First-principles data

| Formula | Symmetry | Case | Functional | Result |
|---|---|---|---|---|
| C18H14O2Se2 | No. 2 | under an applied pressure of 2 GPa | r2SCAN+D3(BJ) | lowest optical phonon at the zone centre (negative if imaginary) 54.04 cm⁻¹ |
| Mn2Ni3Zn | P-3m1 | - | PET-OMat-S (machine-learned potential) | lowest optical phonon at the zone centre (negative if imaginary) 76.97 cm⁻¹ |
| C1 Li2 N2 | No. 139 | (001) biaxial strain, ε = -0.5% | LDA | lowest optical phonon at the zone centre (negative if imaginary) 294.6 cm⁻¹; mean electronic relative permittivity 2.844; long-wavelength refractive index (mean over directions) 1.687; birefringence (extraordinary less ordinary index) 0.464 |
| Cd5 Hg3 S8 | No. 156 | - | Stillinger-Weber (force field) | lowest optical phonon at the zone centre (negative if imaginary) 26.66 cm⁻¹ |
| Ru3Ge4 | C2/m | - | MACE-MPA-0 (machine-learned potential) | lowest optical phonon at the zone centre (negative if imaginary) 70.77 cm⁻¹ |
| V2CrIr9 | P4/mmm | - | PBEsol | lowest optical phonon at the zone centre (negative if imaginary) 91.56 cm⁻¹ |
| Pb2 S2 Se3 Zn3 | No. 44 | - | PBEsol | lowest optical phonon at the zone centre (negative if imaginary) -36.13 cm⁻¹ |
| In3Ga4Sb6As | Cm | - | PET-OMat-S (machine-learned potential) | lowest optical phonon at the zone centre (negative if imaginary) 33.47 cm⁻¹ |